- monoclinic Be2Ta3B4 in C2/m: r²SCAN plasma frequency 5.87 eV, rms Fermi velocity 8.69 ×10⁵ m/s, resistivity times mean free path 12.9 ×10⁻¹⁶ Ω m², lowest plasma frequency 5.67 eV, highest plasma frequency 5.97 eV, resistivity times mean free path along best axis 12.1 ×10⁻¹⁶ Ω m²
- tetragonal AlRu5Nb2Si2 in P4/mbm: r²SCAN plasma frequency 2.70 eV, rms Fermi velocity 3.89 ×10⁵ m/s, resistivity times mean free path 28.7 ×10⁻¹⁶ Ω m², lowest plasma frequency 1.43 eV, highest plasma frequency 4.22 eV, resistivity times mean free path along best axis 12.9 ×10⁻¹⁶ Ω m²
- La2IrPt in P21/m: r²SCAN plasma frequency 4.41 eV, rms Fermi velocity 6.20 ×10⁵ m/s, resistivity times mean free path 16.2 ×10⁻¹⁶ Ω m², lowest plasma frequency 3.99 eV, highest plasma frequency 4.66 eV, resistivity times mean free path along best axis 14.5 ×10⁻¹⁶ Ω m²
- YNb2Ir2 in I4/mmm: r²SCAN plasma frequency 4.20 eV, rms Fermi velocity 4.57 ×10⁵ m/s, resistivity times mean free path 13.8 ×10⁻¹⁶ Ω m², lowest plasma frequency 3.81 eV, highest plasma frequency 4.38 eV, resistivity times mean free path along best axis 13.0 ×10⁻¹⁶ Ω m²
- orthorhombic Sc2YSb in Cmcm: r²SCAN+rVV10 plasma frequency 1.07 eV, rms Fermi velocity 1.44 ×10⁵ m/s, resistivity times mean free path 68.8 ×10⁻¹⁶ Ω m², lowest plasma frequency 0.91 eV, highest plasma frequency 1.20 eV, resistivity times mean free path along best axis 58.5 ×10⁻¹⁶ Ω m²
- tetragonal Pd5MgTe in P4/mmm: r²SCAN plasma frequency 3.35 eV, rms Fermi velocity 4.83 ×10⁵ m/s, resistivity times mean free path 25.3 ×10⁻¹⁶ Ω m², lowest plasma frequency 2.96 eV, highest plasma frequency 4.03 eV, resistivity times mean free path along best axis 21.7 ×10⁻¹⁶ Ω m²
- rhombohedral Y4N3S in R-3m: r²SCAN plasma frequency 3.57 eV, rms Fermi velocity 6.75 ×10⁵ m/s, resistivity times mean free path 27.0 ×10⁻¹⁶ Ω m², lowest plasma frequency 2.08 eV, highest plasma frequency 4.12 eV, resistivity times mean free path along best axis 20.9 ×10⁻¹⁶ Ω m²
- tetragonal Sn2YGe in P4/mmm: r²SCAN plasma frequency 7.27 eV, rms Fermi velocity 10.2 ×10⁵ m/s, resistivity times mean free path 10.2 ×10⁻¹⁶ Ω m², lowest plasma frequency 7.02 eV, highest plasma frequency 7.74 eV, resistivity times mean free path along best axis 9.30 ×10⁻¹⁶ Ω m²
- orthorhombic In5MoHf6 in Cmmm: r²SCAN plasma frequency 2.71 eV, rms Fermi velocity 3.13 ×10⁵ m/s, resistivity times mean free path 22.5 ×10⁻¹⁶ Ω m², lowest plasma frequency 2.64 eV, highest plasma frequency 2.74 eV, resistivity times mean free path along best axis 21.4 ×10⁻¹⁶ Ω m²
- CaScFe2Si2C in Cm: r²SCAN plasma frequency 2.34 eV, rms Fermi velocity 2.95 ×10⁵ m/s, resistivity times mean free path 30.3 ×10⁻¹⁶ Ω m², lowest plasma frequency 1.36 eV, highest plasma frequency 3.05 eV, resistivity times mean free path along best axis 18.7 ×10⁻¹⁶ Ω m²
- monoclinic Zn2ScSi2 in C2/m: r²SCAN plasma frequency 5.04 eV, rms Fermi velocity 8.26 ×10⁵ m/s, resistivity times mean free path 17.4 ×10⁻¹⁶ Ω m², lowest plasma frequency 3.22 eV, highest plasma frequency 7.23 eV, resistivity times mean free path along best axis 9.40 ×10⁻¹⁶ Ω m²
- tetragonal AlGaPdNi in P4mm: r²SCAN plasma frequency 7.30 eV, rms Fermi velocity 8.82 ×10⁵ m/s, resistivity times mean free path 8.26 ×10⁻¹⁶ Ω m², lowest plasma frequency 7.06 eV, highest plasma frequency 7.42 eV, resistivity times mean free path along best axis 8.00 ×10⁻¹⁶ Ω m²
- tetragonal PdScCa in P4/nmm: r²SCAN plasma frequency 3.22 eV, rms Fermi velocity 3.13 ×10⁵ m/s, resistivity times mean free path 16.2 ×10⁻¹⁶ Ω m², lowest plasma frequency 2.75 eV, highest plasma frequency 3.43 eV, resistivity times mean free path along best axis 14.4 ×10⁻¹⁶ Ω m²
- tetragonal NiFe2Nb in P4/mmm: r²SCAN plasma frequency 4.33 eV, rms Fermi velocity 4.37 ×10⁵ m/s, resistivity times mean free path 12.5 ×10⁻¹⁶ Ω m², lowest plasma frequency 4.25 eV, highest plasma frequency 4.48 eV, resistivity times mean free path along best axis 10.9 ×10⁻¹⁶ Ω m²
- trigonal Sc4C in P-3m1: r²SCAN plasma frequency 2.20 eV, rms Fermi velocity 2.55 ×10⁵ m/s, resistivity times mean free path 27.6 ×10⁻¹⁶ Ω m², lowest plasma frequency 0.56 eV, highest plasma frequency 2.67 eV, resistivity times mean free path along best axis 19.0 ×10⁻¹⁶ Ω m²
- cubic ZnCu2Zr in Fm-3m: r²SCAN plasma frequency 4.47 eV, rms Fermi velocity 5.96 ×10⁵ m/s, resistivity times mean free path 15.1 ×10⁻¹⁶ Ω m²